formula, case, theory, remark, result
zinc blende gallium(III) arsenide, "interstitial P diffusion, path: the lowest for long-range travel, charge -1", r²SCAN, this method missed its lab check, "activation energy for migration under hydrostatic strain, volume change -1.5% 0.875 eV; activation energy for migration under hydrostatic strain, volume change +1.5% 0.859 eV; diffusion barrier with -2% equibiaxial strain applied in the (001) plane (most favourable orientation) 0.977 eV; minimum hopping barrier among orientations at ε = -1% under uniaxial stress σ ∥ [110] 0.833 eV; minimum hopping barrier among orientations at ε = +1% under uniaxial stress σ ∥ [110] 0.869 eV"
wurtzite-type Al0.75Sc0.25N with calcium substituted on 2.08% and silicon on 2.08% of the cation sites, "stress-free, one quasi-random Al34Sc12SiCaN48 cell", LDA, the same calculation in r2SCAN+rVV10 missed its lab check, high-frequency dielectric constant perpendicular to the c axis 5.18; εzz^∞ (z ∥ c) 5.43
Ga2O3 (amorphous), "O atom (bonded to 3 Ga; 3.13 Å from the defect) at an O vacancy holding one H (charge -1; as H on metal; the missing O was bonded to 3 Ga; nearest metals Ga at 1.1 Å, Ga at 1.6 Å, Ga at 2.5 Å, Ga at 3.1 Å and Ga at 3.4 Å)", LAK on r2SCAN geometries, "such values missed their lab check; a learned potential made the glass; metals trap two of the electrons, and in HSE06 such forms are almost never as stable as charge +1", ¹⁷O quadrupole coupling constant (C_Q) 5.86 MHz
SiH2I2_ads → SiH2I_ads + I_ads on silicon-terminated TiSi2(111) with the C54 structure, -, harmonic transition-state theory on RPBE//rev-vdW-DF2, "a pose with a barely broken bond is lower; it probably has a faster way to split; the reactant is unbound in this method, so this means little", log10 kf(200 °C) in s⁻¹ 10.2; log10 kf(300 °C) in s⁻¹ 10.6; log10 kf(400 °C) in s⁻¹ 10.9
removal of one fluorine atom from an isolated CFClI2 molecule to leave CClI2, -, CCSD(T)//ωB97X-D3(BJ), not checked against measurements, BDE(0 K) 4.28 eV
AlN(0001) slab with three F adatoms per four first-layer Al atoms, "surface F atom (bonded to Al; level with the adsorbate-free surface's top heavy atom; one of 5 alike) beside reacted AlCl3 (split into AlCl2 (on Al and F) and Cl (on Al)), coverage 1.00 per nm²", HSE06 ΔSCF on r2SCAN+rVV10 geometries, "its lab check passed, but had no case like this; the slab has an unscreened polarization field; the slab's own field lowers the top's lines by roughly 0.55 eV against the substrate's; other products may be lower", "F 1s binding energy (referenced to the vacuum level of the adsorbate-free surface, calibrated to one measured line) 689.98 eV"
pair of neutral Ca atoms in vacuum, "lowest electronic state found, head-on collision, by centre-of-mass energy", scalar-relativistic r2SCAN, not checked against measurements, turning-point distance for a collision energy of 1 eV 2.553 Å; turning-point distance for a collision energy of 3 eV 2.053 Å; turning-point distance for a collision energy of 10 eV 1.650 Å; turning-point distance for a collision energy of 30 eV 1.319 Å; turning-point distance for a collision energy of 100 eV 0.973 Å; turning-point distance for a collision energy of 300 eV 0.723 Å
clean (110) facet of W, "reaction SiMe(NMe2)3 → SiMe(NMe2)2* + NMe2* (SiMe(NMe2)3 = tris(dimethylamino)(methyl)silane), 1.13 nm² cell", RPBE//r2SCAN+rVV10, not checked against measurements, "ΔEr for forming the adsorbed products from the non-interacting reactants, with the surface annealed -0.72 eV"
"Sb-substituted ZnO (P63mc, Zn-site dopant fraction 2.78%, dopant concentration 1.2×10²¹ cm⁻³)", "periodic array of neutral dopants, at the undoped r2SCAN lattice, site symmetry 3m, no spin-orbit coupling", LAK on r2SCAN geometries, "not checked against measurements; another form is close in energy, and other methods may prefer it", "EF − EC (rigid-band approximation, undoped host at the same electron concentration) 1.181 eV; DOS(EF) of the pristine host under equivalent rigid-band electron doping 2e+21 per eV per cm³"
non-crystalline HfO2 with 6.7 surface OH groups per square nanometer, "reaction O-H* + HfCp(NMe2)3 → O-Hf(C5H5)(NMe2)2* + HNMe2 (HfCp(NMe2)3 = (cyclopentadienyl)tris(dimethylamido)hafnium) at a full inhibitor layer of methanethiol (bound by MeSH + OH* → CH3S* + H2O; 3.3 per nm²), less one molecule per cell,, 1.19 nm² cell, gas at 10 Pa", transition-state theory on ωB97M-V//r2SCAN+rVV10, not checked against measurements; one patch of a glass that a learned potential made; with estimated vibrations, "Arrhenius activation energy at 250 °C, relative to the adsorbed state 0.38 eV; log10 of the rate constant from the adsorbed state in s⁻¹ at 250 °C 6.7; log10 of the reaction probability at 250 °C -0.3"
dissociative electron attachment to gas-phase VCl3(SH) yielding VCl2(SH)⁻ + Cl, -, B2GP-PLYP-D3(BJ)//ωB97X-D3(BJ), not checked against measurements, minimum energy thermochemically required for the reaction at 0 K 0.92 eV
amorphous In-Ga-Zn oxide (In:Ga:Zn = 1:1:4), "O atom (bonded to 2 In and 1 Zn; 3.16 Å from the defect) at an O vacancy (charge 0; the missing O was bonded to 4 Zn; nearest metals Zn at 1.7 Å, Zn at 1.8 Å, Zn at 2.0 Å, Zn at 2.1 Å and Zn at 2.8 Å)", r²SCAN, not checked against measurements; a learned potential made the glass; with the core hole its sign may differ, initial-state chemical shift of the O 1s binding energy from its mean in the defect-free film 0.29 eV; initial-state O 1s core-level binding energy shift relative to the same atom in the defect-free structure -0.04 eV